KGaPo2 (101) surface (I4/mcm), 5.5 Å film by PBEsol => electron affinity 2.91 eV
gallium antimonide, Mn incorporated on the Ga sublattice, 1 in 16 by DD-r2SCANH (remark: doubtful) => net spin moment of the cell 4 μB
CoNi4Cu3 (11-20) surface (P3m1), 4.9 Å film by r²SCAN => net magnetic moment 0.59 μB/atom
monoclinic lithium barium phosphate, Sb incorporated on the P sublattice, 1 in 6 by HSE06 => computed widest gap near the Fermi level 5.212 eV, computed gap between filled and empty levels 5.212 eV
YTe2, (100) slab, about 11 Å thick, with Se for the outermost Te by HSE06 => work function 6.00 eV
SrNiH6 (R-3m), neutral H self-interstitial, 32-atom cell by r²SCAN => largest shift of a host atom 0.461 Å
PdPt9Al6 (Cm), middle pair by MACE-MPA-0 (machine-learned potential) => interaction energy of the pair (negative for attraction) -0.011 eV
211 MAX phase vanadium aluminum carbide, Ir incorporated on the vanadium sublattice, 1 in 16 by r²SCAN => lattice constant a 2.897 Å, lattice constant c 13.06 Å, mean distance from the doped site to its 3 nearest neighbours 2.182 Å, change in volume per atom 0.456 %
Ge6TeSe5 (010) surface (Cm), 17.8 Å film by r²SCAN => surface energy 0.30 J/m2
TaW2Mo (Fm-3m), neutral W vacancy, 32-atom cell by r²SCAN => density of states within about 0.4 eV of the Fermi level 0.541 states/eV per atom
Ta2NbSb (P42/mmc), neutral Sb vacancy defect, 32-atom cell by PBEsol => density of states within about 0.4 eV of the Fermi level 0.862 states/eV per atom
MnRe5Cd2Ge4 (Cmmm) by PBEsol (remark: not the ground state) => Poisson's ratio (Hill average) 0.285, longitudinal speed of sound in a polycrystal 4.906 km/s, transverse speed of sound in a polycrystal 2.691 km/s, elastic Debye temperature 344.5 K
ScPt2Zn (P63/mmc), neutral Sc antisite on the Pt site, 32-atom cell by r²SCAN => mean outward shift of the defect site's first shell of neighbours 0.059 Å, largest shift of a host atom 0.267 Å
Ge3Si (Pmc21), (010) surface, 20.6 Å film, hydrogen-capped by LDA => ionization energy 4.25 eV
BiSbSeTe2, neutral Sb vacancy defect (site 3 of 3) in a sheet, 30-atom cell, from the pure elements by r2SCAN+D3(BJ) (remark: doubtful: the cell, or its vacuum, may be too small for this result) => formation energy 1.87 eV
Ba2SiSe4 (Ama2), Al substituting for Si, 1 in 4 by HSE06 => computed widest gap near the Fermi level 3.480 eV, computed gap between filled and empty levels 0.000 eV
Cu4Cd2HfSnS8 (Amm2) by vdW-DF (remark: doubtful: it includes the strain energy of another functional's geometry) => formation energy -0.70 eV/atom
Pd2AuAg2In2 (C2/m), (110) surface, 11.3 Å film by HSE03 => work function 4.05 eV
Y2PdPtGa4Al8 (I4/mmm) by MACE-MPA-0 (machine-learned potential) => bulk modulus 93 GPa
RhCo (I41/amd) by HSE06 => net magnetic moment 1.55 μB/atom
Ca3Ga2O6 (101) surface (I4/mmm), 3.7 Å film by r2SCAN+D3(BJ)-ATM => electron affinity 3.10 eV
ordered Hf0.25Zr0.5Ti0.25N (P3m1), Sc incorporated on the Zr sublattice (site 2 of 2), 1 in 8 by r²SCAN => density of states within about 0.4 eV of the Fermi level 0.265 states/eV per atom
Ti2Ru3Ga (P4/mmm) by vdW-DF-C09 => density of states within about 0.2 eV of the Fermi level 0.401 states/eV per atom
ordered GaSe0.75S0.25 (C2/m), 2D sheet, 1 layer by r2SCAN+D3(BJ) => formation energy -0.67 eV/atom